monochlorogermane [Cmc21, No. 36], (001) in-plane biaxial strain of -2% by HSE06+D3 -> lattice constant a 7.088 Å, lattice constant b 5.484 Å, lattice constant c 8.514 Å, density 2.230 g/cm³, mean distance to the nearest neighbour 1.651 Å, shortest distance from H to its first shell of neighbours 1.514 Å
Pb6S2SeTe3 [Pmmm] by BEEF-vdW -> calculated smallest direct gap 0.166 eV
Sr2BaAsPO8 [R3m, No. 160] by mTASK -> onset of strong absorption (10 per μm) 7.746 eV, reflectance at 589 nm 6.077 %, refractive index at 589 nm 1.654, extinction coefficient at 589 nm 0.000, refractive index at 193 nm 1.830, extinction coefficient at 193 nm 0.000
lithium silver chromium oxide LiAgCrO4 [I-4, No. 82] by hybrid DFT (HSE06) -> volume 15.0 Å³ per atom